DFT (PBEsol) predicts that BaSrLaCa3 in I4/mmm, no. 139 has a density of states within about 0.4 eV of the Fermi level of 1.528 states/eV per atom, a shear modulus (Hill average) of 9.34 GPa, a Young's modulus (Hill average) of 23.50 GPa, a highest zone-centre vibration of the computed cell of 147.9 cm⁻¹, an energy of mixing from BaSr2Ca3 and BaLa2Ca3 in the P4/mmm structure of 26.42 meV/atom and a Poisson's ratio (Hill average) of 0.258.

r²SCAN+rVV10 gives ordered TaSe0.75S1.25 in P3m1, no. 156 a density of states within about 0.4 eV of the Fermi level of 0.455 states/eV per atom.

HISS predicts that Ba2Ni in R-3m has a density of states within about 0.4 eV of the Fermi level of 0.541 states/eV per atom.

r²SCAN+rVV10+SOC predicts that HfPt4Se9Te in P3m1 (+2.4% biaxial strain in the (0001) plane, other dimensions held) has a density of states within about 0.4 eV of the Fermi level of 0.241 states/eV per atom, an energy relative to the unstrained cell of 15.70 meV/atom and a mean in-plane stress, positive in tension of 4.437 GPa.

r2SCAN meta-GGA gives Ti6Nb3Ni2Pd in Cmmm, no. 65 a density of states within about 0.4 eV of the Fermi level of 1.044 states/eV per atom, a highest zone-centre vibration of the computed cell of 268.1 cm⁻¹ and an energy of mixing from Ti2NbPd and Ti2NbNi in the P4/mmm structure of 10.12 meV/atom.

HSE06 hybrid DFT predicts that Ti3NbRu in R3m, no. 160 has a density of states within about 0.4 eV of the Fermi level of 0.713 states/eV per atom, a shear modulus (Hill average) of 81.40 GPa, a Young's modulus (Hill average) of 209.8 GPa, a highest zone-centre vibration of the computed cell of 272.4 cm⁻¹, an energy of mixing from Ti4Ru and Nb4Ru in the R-3m structure of 18.05 meV/atom and a Poisson's ratio (Hill average) of 0.289.

HSE06 hybrid DFT predicts that MnMo3S8 in R-3m, no. 166 has a density of states within about 0.4 eV of the Fermi level of 0.368 states/eV per atom, a spin polarisation near the Fermi level of 21.14 % and a largest spin moment on one atom of 3.498 μB.

DFT-LDA gives PtNiIrAl3 in P4mm, no. 99 a density of states within about 0.4 eV of the Fermi level of 0.336 states/eV per atom.

HSE06+D3(BJ) predicts that ordered VSe1.5Te0.5 in P-6m2, no. 187 (on the lattice of Mo2Se3Te) has a density of states within about 0.4 eV of the Fermi level of 0.154 states/eV per atom, a spin polarisation near the Fermi level of -20.07 % and a largest spin moment on one atom of 1.222 μB.

v2-sregTM predicts that Mg2Y6Ga3Si in I4mm (-2.4% biaxial strain in the (001) plane, other dimensions held) has a density of states within about 0.4 eV of the Fermi level of 0.607 states/eV per atom.

r2SCAN meta-GGA predicts that SrCu2Al in C2/m, no. 12 (remark: doubtful: the k-mesh, or the interpolation on it, may be too coarse) has a density of states within about 0.4 eV of the Fermi level of 0.502 states/eV per atom.

r²SCAN+rVV10 predicts that Sc3InBi2O4 in Amm2, no. 38 has a density of states within about 0.4 eV of the Fermi level of 0.128 states/eV per atom.

optB86b-vdW gives ordered Mo0.75W0.25C in Cm, no. 8 a density of states within about 0.4 eV of the Fermi level of 0.470 states/eV per atom.

SOGGA gives Ca6AgAuIn4 in I4/mmm, no. 139 a density of states within about 0.4 eV of the Fermi level of 0.518 states/eV per atom.

r2SCAN meta-GGA gives TaCoNi2 in Fmmm (remark: doubtful: a missing or small moment may come from starting with too little spin, or none) a density of states within about 0.4 eV of the Fermi level of 1.057 states/eV per atom.

DFT (PBEsol) gives Si3As4 in Fd-3m, no. 227 a density of states within about 0.4 eV of the Fermi level of 0.448 states/eV per atom.